{"formula": "bare (110)-oriented copper surface", "case": "Zn atom (in C2H5Zn; bonded to C, and to 5 Cu of the surface) of the adsorbed product of the step ZnEt2 → ZnEt* + Et*, adsorbed at a surface density of 0.93 × 10¹⁴ per cm²", "xc": "PBEsol ΔSCF on r²SCAN+rVV10 geometries", "remark": "its lab check passed, but had no case like this; its calibration, in a metal, may not carry over; the product may have lower forms", "core-level Zn 2p3/2 binding energy (from the Fermi level, calibrated to one measured line) [eV]": 1021.06}
{"formula": "hydroxylated wurtzite ZnO(0001) (5.6 bridging OH/nm²)", "case": "surface Zn atom (bonded to H and 3 O; 1.2 Å below the adsorbate-free surface's top heavy atom) beside reacted trisilylamine (split into H8NSi3 (on O and Zn) and H (on Zn)), adsorbed at a surface density of 0.92 × 10¹⁴ per cm²", "xc": "r²SCAN ΔSCF on r²SCAN+rVV10 geometries", "remark": "its lab check passed, but had no case like this; the slab has an unscreened polarization field; the slab's own field lowers the top's lines by roughly 0.2 eV against the substrate's; its calibration, in a metal, may not carry over; other products may be lower", "core-level Zn 2p3/2 binding energy (from the vacuum level of the adsorbate-free surface, calibrated to one measured line) [eV]": 1024.07}
{"formula": "(010) β-Ga2O3 hydroxylated to 5.8 bridging and 5.8 terminal OH/nm²", "case": "Zn atom (in HOZn; bonded to O, and to 3 O of the surface) of the adsorbed product of the step O-ZnEt* + H2O → O-Zn(OH)* + C2H6 (earlier: ZnEt2 binds at O-H and loses Et as C2H6), adsorbed at a surface density of 0.73 × 10¹⁴ per cm²", "xc": "HSE06 ΔSCF on r²SCAN+rVV10 geometries", "remark": "its lab check passed, but had no case like this; its calibration, in a metal, may not carry over; the product may have lower forms", "core-level Zn 2p3/2 binding energy (from the vacuum level of the adsorbate-free surface, calibrated to one measured line) [eV]": 1027.38}
{"formula": "bixbyite (Ia-3) In2O3 with a hydroxylated (111) face carrying bridging OH at an areal density of 3.4 nm⁻²", "case": "Zn atom (in HOZn; bonded to O, and to 2 O of the surface) of the adsorbed product of the step O-ZnEt* + H2O → O-Zn(OH)* + C2H6 (earlier: ZnEt2 binds at O-H and loses Et as C2H6), adsorbed at a surface density of 0.56 × 10¹⁴ per cm²", "xc": "HSE06 ΔSCF on r²SCAN+rVV10 geometries", "remark": "its lab check passed, but had no case like this; its calibration, in a metal, may not carry over; the product may have lower forms", "core-level Zn 2p3/2 binding energy (from the vacuum level of the adsorbate-free surface, calibrated to one measured line) [eV]": 1026.84}